Computed values

| Formula | Space group | Case | Functional | Computed smallest direct gap [eV] |
|---|---|---|---|---|
| ordered SnS0.5Se1.5 | Cm, No. 8 | free-standing 2D crystal, 1 layer | GW (G₀W₀@PBE) | 2.224 |
| SnGe4 | I41/a | (101) surface, 9.9 Å film, hydrogen-capped | LDA | 1.198 |
| ordered AgCl0.5Br0.5 | I-42d, No. 122 | - | HSEsol | 2.394 |
| lead tin oxide (Pb3SnO6) | R-3, No. 148 | (11-20) facet, 5.9 Å film | HSE06 | 2.589 |